Y3Au2Cd3 [P-62m]
functional: DFT (r2SCAN)
volume: 24 Å³ per atom

Ni2 Pd1 Pt9 [#123]
functional: DFT (r2SCAN)
volume: 15 Å³ per atom